First-principles data

With PET-OMat-S (machine-learned potential), we obtain for tetragonal MnCo₄Al₅ (space group P4/mmm) (uniaxial [100] strain of +1.5%) an E_strained − E_unstrained of 1.373 meV per atom and a σ_uniaxial (tensile > 0) of 2.364 GPa.
With PET-MAD-S 1.6 (machine-learned potential), we obtain for BaPb3 (space group R-3m) (+1.5% uniaxial strain along [0001]) an E_strained − E_unstrained of 1.063 meV per atom and a σ_uniaxial (tensile > 0) of 0.668 GPa.
With r2SCAN+D3(BJ), we obtain for C7H3ClN2O2 (space group P-1) (+1.6% uniaxial strain along [010]) an E_strained − E_unstrained of 0.024 meV per atom and a σ_uniaxial (tensile > 0) of 0.042 GPa.
Calculations on monoclinic Ag₂Sn₂SiGeSe₈ (space group C2) ((010) biaxial strain, ε_∥ = -3%, ε_⊥ = 0) with CHGNet 0.3.0 (machine-learned potential) (remark: doubtful: it relaxed to a cell whose proportions differ from the given one's by over 8%) yield an E_strained − E_unstrained of 6.042 meV per atom and an average in-plane stress (tensile positive) of -1.280 GPa.
With PET-OMat-S (machine-learned potential), we obtain for trigonal BaSrRh₂O₆ (space group P3m1) (biaxially strained by +3.6% in the (0001) plane) an E_strained − E_unstrained of 14.51 meV per atom and an average in-plane stress (tensile positive) of 3.951 GPa.
Calculations on orthorhombic ordered Cd₀.₂₅Hg₀.₇₅Te (space group Pmn2₁) (biaxially strained by -1.5% in the (001) plane) with Stillinger-Weber (force field) yield an E_strained − E_unstrained of 3.453 meV per atom and an average in-plane stress (tensile positive) of -1.106 GPa.
Calculations on tetragonal ordered InP₀.₄As₀.₆ (space group I4̄m2) (biaxially strained by -0.8% in the (110) plane) with PBEsol yield an E_strained − E_unstrained of 0.860 meV per atom and an average in-plane stress (tensile positive) of -0.638 GPa.
With SevenNet-0 (machine-learned potential), we obtain for Cu3Pd3In2SnSb (space group Pm) (+1.5% biaxial strain in the (001) plane, other dimensions held) an E_strained − E_unstrained of 5.645 meV per atom and an average in-plane stress (tensile positive) of 3.109 GPa.
Calculations on antiperovskite Sr3SnO (space group Pm-3m) (-3% biaxial strain in the (001) plane, other dimensions held) with PBEsol yield an E_strained − E_unstrained of 19.96 meV per atom and an average in-plane stress (tensile positive) of -4.346 GPa.
With MACE-MPA-0 (machine-learned potential), we obtain for Ti2Cu3 (space group P4/nmm) (+1.2% biaxial strain in the (001) plane) an E_strained − E_unstrained of 2.310 meV per atom and an average in-plane stress (tensile positive) of 2.247 GPa.
With MEAM (force field), we obtain for L12 TiPt3 (space group Pm-3m) (+1% uniaxial strain along [001], other dimensions held) an E_strained − E_unstrained of 1.543 meV per atom and a σ_uniaxial (tensile > 0) of 3.198 GPa.
With PET-OMAD-S (machine-learned potential), we obtain for MgZn5O6 (space group C222) (+1.6% biaxial strain in the (010) plane) an E_strained − E_unstrained of 1.808 meV per atom and an average in-plane stress (tensile positive) of 1.504 GPa.